Calculated properties

orthorhombic CaVO3 (Pnma)
functional: r2SCAN+U+rVV10
largest atomic moment: 0.75 μB
magnetisation: 0.00 T
lead of parallel spins over the best other order: -35 meV per magnetic atom

Ca3MnN3 (Cmcm, No. 63)
functional: r²SCAN
volume: 15.2 Å³/atom

Co2Mn2N (P4/mmm, No. 123), (001)-oriented surface
functional: r²SCAN
surface energy: 1.56 J/m2

LuTa2VB8 (P6/mmm)
functional: r²SCAN
magnetic moment: 0.00 μB/atom

AsCo2O6 (C2/m, No. 12)
functional: r2SCAN+U
magnetic moment: 0.00 μB/atom

BeH3N (I2_12_12_1, No. 24)
functional: r²SCAN
formation energy: -0.47 eV/atom

In2Na2S6Sn (I-42d, No. 122)
functional: r2SCAN+rVV10
formation energy: -0.88 eV/atom

F6MoV (R3, No. 146)
functional: r2SCAN+U
largest atomic moment: 1.76 μB
magnetisation: 0.00 T
lead of parallel spins over the best other order: -10 meV per magnetic atom

BF3Mg3O3 (P6_3/m, No. 176)
functional: PBE
formation energy: -3.07 eV/atom

I2O3Pb4 (C222, No. 21)
functional: PBE
density: 7.76 g/cm³
cohesive energy: 3.58 eV/atom

Mn3O4 (I41/amd)
functional: r2SCAN+U
calculated least direct gap: 1.47 eV

elpasolite K2LiScF6 (Fm-3m)
functional: r²SCAN
formation energy: -3.61 eV/atom